Computed values

Within vdW-DF-cx, ordered PtPdGe0.5Si1.5 [Pm, monoclinic] is found to have a calculated energy gap of 0.00 eV.

Within GFN1-xTB (tight binding), ordered W0.5Mo0.5SSe [Pm, monoclinic] (+2% (001) biaxial strain) is found to have an average volume per atom of 18.9 A^3/atom.

InGaS3 [C2/m] (+2% biaxial strain in the (100) plane) was studied in GGA-PBE, where its maximum first-shell bond length around gallium equals 2.366 Å and its lattice strain Δd/d0 of the (100) planes equals -3.087 %.

AlCu2Ni [F-43m, cubic] was studied in GGA-PBE, where its density of states within about 0.2 eV of the Fermi energy equals 0.410 states/eV per atom, its average electron speed at the Fermi level equals 8.010 10⁵ m/s, its Voigt–Reuss–Hill shear modulus equals 35.98 GPa, its Young's modulus E in the Hill approximation equals 99.91 GPa, its stiffness matrix element C11 equals 151.9 GPa and its stiffness matrix element C12 equals 147.9 GPa.

Bi3SbSe3Te3 [Pm, monoclinic] was studied in r2SCAN+rVV10, where its average volume per atom equals 31.4 A^3/atom.

Within r²SCAN, ordered Sc0.25Al0.75N [Cm, monoclinic] is found to have a calculated direct band gap of 4.410 eV.

Within GGA-PBE, Al2N3Y [P-3m1, trigonal] is found to have a minimum optical phonon frequency ω_min at the Γ point (imaginary modes negative) of 132.8 cm-1, an average ε∞ of 7.622 and a polarization-averaged long-wavelength refractive index of 2.761.

ZrTa3WC5 [Cm] (+1.5% biaxial strain in the (010) plane) was studied in GGA-PBEsol, where its average volume per atom equals 11.3 A^3/atom.

Within r²SCAN, Ga7NSb6 [R3m, rhombohedral] is found to have a density of states within about 0.4 eV of the Fermi energy of 0.111 states/eV per atom.

Within MACE-MPA-0 (machine-learned potential), Ba2BiNbO6 [P4/mmm] is found to have a stiffness matrix element C44 of 30.86 GPa, an isotropic Poisson ratio (VRH) of 0.297, a polycrystalline P-wave velocity of 5.020 km s⁻¹, a S-wave velocity of the polycrystalline material of 2.697 km s⁻¹ and a Debye temperature derived from elastic moduli of 353.0 K.

Within GGA-PBE, PbSb2Ti [R3m, rhombohedral] ([0001] axis strained uniaxially by -2.4%) is found to have a calculated energy gap of 0.00 eV.

ordered Mg0.75Zn0.25S0.5Se0.5 [I4/mmm, tetragonal] (ε = +2.25% along [100], all other strain components zero) was studied in MACE-MPA-0 (machine-learned potential), where its strain energy per atom equals 3.560 meV per atom and its uniaxial stress (tension positive) equals 2.551 GPa.

Within rev-vdW-DF2, ordered Sn0.75Ge0.25O [C2/m, monoclinic] is found to have a formation energy of -1.38 eV per atom.

CoFO3Se [P21/c, monoclinic] was studied in r²SCAN, where its highest spin moment of any atom equals 3.060 μ_B.

PtY2Zn [P4/mmm, tetragonal] was studied in BLYP, where its density of states within about 0.2 eV of the Fermi energy equals 0.617 states/eV per atom and its average electron speed at the Fermi level equals 4.625 10⁵ m/s.

CoRu7 [P4/mmm, tetragonal] (ε = +1.6% along [001], all other strain components zero) was studied in SevenNet-l3i5 (machine-learned potential), where its strain energy per atom equals 3.906 meV per atom and its uniaxial stress (tension positive) equals 5.710 GPa.

Within GW (G0W0 from PBE), TiGeC2 [P3m1] is found to have a calculated energy gap of 1.90 eV.

Within GGA-PBEsol, jacutingaite (HgPt2Se3) is found to have a formation energy of -0.38 eV per atom.

Within PBE+U, F8LaMn2 [I-42m, tetragonal] is found to have a magnetic moment of 0.82 μ_B/atom.

Within PBE+U, MnSO4 [Cmcm] is found to have a magnetic moment of 0.83 μ_B/atom.

Within GGA-PBEsol, rutile tantalum(IV) oxide [P42/mnm, tetragonal] (6 GPa) is found to have a density of states within about 0.2 eV of the Fermi energy of 0.392 states/eV per atom.

FeO6Pb2Ta [Fm-3m, cubic] was studied in GGA-PBE (remark: not the ground state), where its average volume per atom equals 13.2 A^3/atom.

Within SCAN, Al2CuNi2Pt [P-4m2, tetragonal] is found to have a density of states within about 0.2 eV of the Fermi energy of 0.597 states/eV per atom.

Within LDA, MoN4TiZr2 [I-4m2, tetragonal] (+1% (001) biaxial strain) is found to have a calculated energy gap of 0.00 eV.